Computed values

DFT-r2SCAN run on β-Li3TaO4 (space group C2/c), neutral O vacancy, site 8f at 0.17 0.38 0.86, O-rich finished: unrelaxed defect formation energy = 6.73 eV, ΔM_tot = 0.0 μB
DFT-r2SCAN run on Sr2Au3Ga5 (space group Ibam), neutral Au-site vacancy, lattice site 4a (0 0 0.25), μ_Au at the Au-rich limit finished: unrelaxed defect formation energy = 1.35 eV
r2SCAN+rVV10 run on tetrafluorophosphorane (space group P21/c), neutral F-site vacancy, lattice site 4e, (x, y, z) = (0.06, 0.64, 0.92), at the F-rich chemical potential finished: unrelaxed defect formation energy = 5.27 eV, ΔM_tot = 1 μB
r2SCAN+rVV10 run on WMo3Se8 (space group P-6m2), neutral W vacancy, W-rich finished: unrelaxed defect formation energy = 5.58 eV
DFT-r2SCAN run on Y5Cu2Te (space group I4/mcm), neutral Y-site vacancy, 4c position, (x, y, z) = (0, 0, 0), yttrium-rich environment finished: unrelaxed defect formation energy = 1.56 eV, ΔM_tot = 0.0 μB
DFT-r2SCAN run on NiPdSi2 (space group P21/m), neutral Ni-site vacancy, Ni-rich finished: unrelaxed defect formation energy = 2.11 eV, ΔM_tot = 0.0 μB
DFT-r2SCAN run on Fe3Al13 (space group R3c), neutral Fe-site vacancy, Fe-rich finished: unrelaxed defect formation energy = 2.30 eV, ΔM_tot = 0.0 μB
DFT-r2SCAN run on BaSn(PO4)2 (space group C2/m), neutral O vacancy, site 4i at 0.24 0 0.56, O-rich finished: unrelaxed defect formation energy = 4.96 eV, ΔM_tot = 0.0 μB
DFT-r2SCAN run on orthorhombic Sr2Si (space group Pnma), neutral Sr vacancy, site 4c at 0.15 0.25 0.58, Sr-rich finished: unrelaxed defect formation energy = 3.13 eV
DFT-r2SCAN run on Ba4BiInO8 (space group Cmmm), neutral Bi-site vacancy, Bi-rich finished: unrelaxed defect formation energy = 10.37 eV, ΔM_tot = 1 μB
DFT-r2SCAN run on LaGa2 (space group P6/mmm), neutral La-site vacancy, La-rich finished: unrelaxed defect formation energy = 4.33 eV
DFT-r2SCAN run on TiPd2 (space group I4/mmm), neutral Pd-site vacancy, Pd-rich finished: unrelaxed defect formation energy = 1.94 eV, ΔM_tot = 0.0 μB
DFT-r2SCAN run on KSc2F7 (space group Cmmm), neutral Sc-site vacancy, Sc-rich finished: unrelaxed defect formation energy = 20.58 eV, ΔM_tot = 1 μB
DFT-r2SCAN run on Fe11Si5 (space group Pm-3m), neutral Fe-site vacancy, 3c position, (x, y, z) = (0, 0.5, 0.5), iron-rich environment finished: unrelaxed defect formation energy = 1.62 eV, ΔM_tot = 2 μB
DFT-r2SCAN run on stannite CuZn2GaS4, neutral Ga-site vacancy, Ga-rich finished: unrelaxed defect formation energy = 4.76 eV
DFT-r2SCAN run on Ni2Zn3Si (space group Fd-3m), neutral Si-site vacancy, Si-rich finished: unrelaxed defect formation energy = 2.01 eV, ΔM_tot = 0.0 μB
DFT-r2SCAN run on MnGa3 (space group P42/mnm), neutral Ga-site vacancy, 4c position, (x, y, z) = (0, 0.5, 0), gallium-rich environment finished: unrelaxed defect formation energy = 1.36 eV, ΔM_tot = 1.7 μB
DFT-r2SCAN run on palmierite-type strontium orthovanadate, neutral vanadium-site vacancy, V-rich finished: unrelaxed defect formation energy = 17.27 eV, ΔM_tot = 1 μB
DFT-r2SCAN run on HfCuGe (space group I4/mmm), neutral Cu-site vacancy, Cu-rich finished: unrelaxed defect formation energy = 1.30 eV, ΔM_tot = 0.0 μB
DFT-r2SCAN run on Mo5Al22 (space group Fdd2), neutral Mo-site vacancy, Mo-rich growth, Wyckoff site 16b at x = 0.03, y = 0.14, z = 0.77 finished: unrelaxed defect formation energy = 3.16 eV, ΔM_tot = 0.0 μB
DFT-r2SCAN run on Zn2SeS (space group P-4m2), neutral Zn-site vacancy, Zn-rich finished: unrelaxed defect formation energy = 4.30 eV, ΔM_tot = 0.0 μB
DFT-r2SCAN run on CaMn2As2 (space group P-3m1), neutral As-site vacancy, As-rich finished: unrelaxed defect formation energy = 4.25 eV
DFT-r2SCAN run on monoclinic yttrium oxide hydroxide, neutral H-site vacancy, H-rich finished: unrelaxed defect formation energy = 2.88 eV, ΔM_tot = 1 μB
DFT-r2SCAN run on Nb6Zn7 (space group R-3m), neutral Zn-site vacancy, lattice site 3a (0 0 0), μ_Zn at the Zn-rich limit finished: unrelaxed defect formation energy = 2.53 eV, ΔM_tot = 0.0 μB